DFT results

layer of H adatoms on the (110) surface of RuAl with mixed Al-Ru termination (supercell area of 1.01 nm²) was studied in harmonic free energies on optB88-vdW//rev-vdW-DF2 (remark: not checked against measurements; rough, and ignores reactions), where its equilibrium surface density of the adlayer, 200 °C, 10 Pa H2 equals 7.9 per nm², its equilibrium surface density of the adlayer, 300 °C, 10 Pa H2 equals 7.9 per nm² and its equilibrium surface density of the adlayer, 400 °C, 10 Pa H2 equals 0.0 per nm². Within rev-vdW-DF2, solid Mg(C2H12B2N)2(thf) (C2H12B2N has SMILES [BH3-][N+]([BH3-])(C)C) (molecular crystal, space group Cc, 2 formula units per primitive cell) (remark: this method missed its lab check on differences between like compounds; this functional's sublimation energies depend on the pseudopotentials) is found to have a static-lattice sublimation energy of 124.2 kJ/mol, a sublimation enthalpy at 298 K from the static energy with a −2RT correction of 119.2 kJ/mol, a negative of the intermolecular contribution to the lattice energy (−U_inter) of 130.2 kJ/mol and an energy change on relaxing an isolated molecule from its crystal geometry of -6.1 kJ/mol. The reaction Si-N + H2 → Si-H + H-N of one molecule with one Si-N bond in amorphous SiCN:H dielectric whose H atomic fraction is 39% (represented by Si36N22C28H54) (for one typical 1.73 Å bond joining the target Si (neighbors: 2 N, 2 C) to the leaving N (neighbors: 1 H, 2 Si, angles to this bond 121° and 123°)) was studied in r2SCAN+rVV10 (remark: barely checked against measurements; the glass is a bond-switching model; probably about 0.2 eV too low, to judge by coupled cluster on molecules), where its transition-state energy relative to the gas-phase molecule and pristine glass equals 2.22 eV and its reaction barrier measured from the molecule's most stable state beside the bond equals 2.27 eV. oxygen vacancy near the a-HfO2/a-InGaZnO4 interface (2.0 Å into the amorphous InGaZnO4 from interface 2, total charge +2, reaction: H in the O vacancy + H on a nearby anion → the vacancy + H2) was studied in HISS (remark: one path at one site in one model; an end point may not be fully relaxed; may include a change elsewhere in the stack; a higher saddle may be missing; the path dips below its start; not checked against measurements), where its energy barrier from the initial state to the transition state equals 1.11 eV. Pb1 Se2 Ta1 [P-6m2, #187] (r²SCAN geometry) was studied in r2SCAN+SOC + Boltzmann transport with a constant mean free path (remark: not checked against measurements; the lattice has imaginary phonons at 295 K in one or more functionals), where its [ρ(B) − ρ(0)]/ρ(0) (orbital, B ⊥ J, mean of three axes, Bλ = 100 T nm) equals 0.96 %, its [ρ(B) − ρ(0)]/ρ(0) (orbital, B ⊥ J, mean of three axes, Bλ = 1000 T nm) equals 20 %, its longitudinal orbital magnetoresistance Δρ/ρ at Bℓ = 100 T nm, averaged over three axes equals 0.30 % and its longitudinal orbital magnetoresistance Δρ/ρ at Bℓ = 1000 T nm, averaged over three axes equals 3.3 %. Within LDA, a two-dimensional SnTe monolayer with the SnS-type lattice (armchair strain: +4%, zigzag axis: fixed, ions relaxed, initial structure: polar) (remark: not checked against measurements) is found to have a valence band edge Ev relative to the vacuum above the top surface of -4.264 eV and a conduction band edge Ec relative to the vacuum level on the upper side of -3.749 eV. La on Sc's site in Al3Sc [Pm-3m] was studied in r2SCAN (remark: not checked against measurements), where its E_sol(La), μ_La = E_bulk(La), μ_Sc = E_bulk(Sc) equals 1.37 eV. the gas-phase reaction Sn(CF3)Cl3 → SnCl3 + CF3 was studied in PBE0-D3(BJ), where its DH_298 (bond dissociation enthalpy) equals 219.3 kJ/mol and its ΔrS(298 K, 1 bar) equals 181 J/(mol K).